First-principles data

r2SCAN+U run on tetragonal Hg-1223 (P4/mmm) finished: Cu–O nearest-neighbor distance = 1.93 Å, Hg–O nearest-neighbor distance = 1.97 Å, Ca–O nearest-neighbor distance = 2.48 Å, Ba–O nearest-neighbor distance = 2.72 Å
r2SCAN run on trigonal Cs3RbZn2F9 (P-3m1) finished: formation energy = -2.66 eV atom⁻¹
HSE06 run on C13H12FNO4 (P-1) finished: calculated direct band gap = 3.61 eV, calculated electronic band gap E_g with SOC included = 3.59 eV
r2SCAN run on tetragonal SrFeCoGe2 (I-4m2) finished: Fermi-level density of states = 0.43 per eV per atom
r2SCAN run on rhombohedral Tl2PbP2O7 (R32) finished: electron DOS effective mass = 3.0 m₀, N_C (300 K) = 1.3e+20 per cm³, energy separation between the two lowest conduction bands = 1.10 eV, effective mass of holes = 0.69 m₀, valence band DOS mass = 0.68 m₀, effective valence band density of states (300 K) = 1.4e+19 per cm³
HSE06 run on trigonal CsTlRuBr6 (P312) finished: calculated direct band gap = 1.42 eV, calculated electronic band gap E_g with SOC included = 1.21 eV, calculated minimum direct band gap with spin-orbit coupling = 1.28 eV
r2SCAN run on Ba5PdAu2N (Cmc21) finished: density of states at the Fermi energy including spin-orbit interaction = 0.58 per eV per atom
r2SCAN+U run on CuMgGe2O6 (C2/c) finished: electron occupation of the 3d subshell per copper atom = 9.2, Cu 3d-band center vs. VBM (occupied states) = -3.21 eV, electron occupation of the 4s subshell per germanium atom = 0.5, Ge 4s-band center vs. VBM (occupied states) = -7.63 eV, electron occupation of the 4p subshell per germanium atom = 1.0, Ge 4p-band center vs. VBM (occupied states) = -4.52 eV
r2SCAN+U run on Na3Fe2SbO6 (C2/m) finished: average Bader volume of Na = 7.8 Å³, average Bader volume of Fe = 10.0 Å³, average Bader volume of Sb = 9.1 Å³, average Bader volume of O = 14.0 Å³
r2SCAN run on tetragonal Ca2NiRhGe2 (P-4m2) finished: EFG tensor eigenvalue V_zz for Ca = 0.24 ×10²¹ V/m², EFG asymmetry parameter η at the Ca site = 0.03, size of the Ca NMR quadrupolar coupling C_Q = 0.239 MHz, Ca NQR frequency ν_NQR (highest line) = 0.051 MHz, EFG tensor eigenvalue V_zz for Ni = -2.96 ×10²¹ V/m², EFG asymmetry parameter η at the Ni site = 0.00
r2SCAN run on hexagonal LaPdSn (P-62m) finished: interband contribution to ε_2 at 3 eV = 13, interband contribution to ε_2 at 5 eV = 8.7
HSE06 run on LiZnH3 (P21/m) finished: calculated direct band gap = 4.55 eV, calculated electronic band gap E_g with SOC included = 4.54 eV
r2SCAN+rVV10 run on rhombohedral RbGaI2 (R-3m) finished: electron effective mass = 0.49 m₀
r2SCAN run on tetragonal Cu2ZnAsS4 (I-42m) finished: bulk resistivity times mean free path along the axis where the product is largest = 63.2 ×10⁻¹⁶ Ω m²
r2SCAN run on tetragonal La2Pd4CuAl3 (P-4m2) finished: EFG tensor eigenvalue V_zz for La = -3.67 ×10²¹ V/m², EFG asymmetry parameter η at the La site = 0.37, size of the La NMR quadrupolar coupling C_Q = 18.3 MHz, La NQR frequency ν_NQR (highest line) = 3.86 MHz, EFG tensor eigenvalue V_zz for Cu = 1.92 ×10²¹ V/m², EFG asymmetry parameter η at the Cu site = 0.00
r2SCAN shifted to the HSE06 gap run on monoclinic GdWN3 (P21/m) finished: long-wavelength refractive index = 2.55, clamped-ion dielectric permittivity ε(∞) = 6.52, RI at 589 nm = 2.72, birefringence Δn at long wavelengths = 0.130, birefringence (λ = 589 nm) = 0.162, Abbe's number = 11
r2SCAN+rVV10 run on rhombohedral Na4In3SbSe8 (R-3m) finished: electron occupation of the 5s subshell per indium atom = 1.0, In 5s-band center vs. VBM (occupied states) = -6.14 eV, electron occupation of the 5p subshell per indium atom = 1.6, electron occupation of the 5s subshell per antimony atom = 2.0, Sb 5s-band center vs. VBM (occupied states) = -7.85 eV, electron occupation of the 5p subshell per antimony atom = 2.3
r2SCAN+rVV10 run on trigonal RbLaCdCl6 (P-31c) finished: EFG tensor eigenvalue V_zz for Rb = -0.114 ×10²¹ V/m², EFG asymmetry parameter η at the Rb site = 0.00, size of the Rb NMR quadrupolar coupling C_Q = 0.367 MHz, Rb NQR frequency ν_NQR (highest line) = 0.184 MHz, EFG tensor eigenvalue V_zz for La = 2.79 ×10²¹ V/m², EFG asymmetry parameter η at the La site = 0.00
r2SCAN+rVV10 run on trigonal CsScSnI6 (P312) finished: electron effective mass = 21.00 m₀
r2SCAN run on BaPd2BiAs (P21/m) finished: Ba-5d N(E_F) per eV per Ba atom = 0.42, Pd-4d N(E_F) per eV per Pd atom = 0.35, Bi-6s N(E_F) per eV per Bi atom = 0.020, Bi-6p N(E_F) per eV per Bi atom = 0.70, As-4s N(E_F) per eV per As atom = 0.060, As-4p N(E_F) per eV per As atom = 0.46
r2SCAN run on hexagonal BaRh6SiSb3 (P-6m2) finished: average Bader volume of Ba = 22.2 Å³, average Bader volume of Rh = 17.5 Å³, average Bader volume of Si = 10.5 Å³, average Bader volume of Sb = 19.4 Å³
r2SCAN+rVV10 run on orthorhombic Cs3Ge2Br4Cl3 (Imm2) finished: formation energy = -1.51 eV atom⁻¹
r2SCAN run on orthorhombic NiZnSi (Pnma) finished: ħω_p (intraband, unscreened) = 3.97 eV, lowest of the three principal unscreened plasma energies = 3.56 eV, lowest plasmon excitation energy = 18.40 eV, −Re(ε)/Im(ε) at a wavelength of 633 nm = 0.08, solar absorptivity of the opaque material = 42 %, daylight transmittance of a 10 nm film = 24 %
r2SCAN run on tetragonal Y2RhIr3Si4 (P-4m2) finished: avg. Bader charge (Y) = 1.79 e, avg. Bader charge (Rh) = -0.99 e, avg. Bader charge (Ir) = -1.69 e, avg. Bader charge (Si) = 0.62 e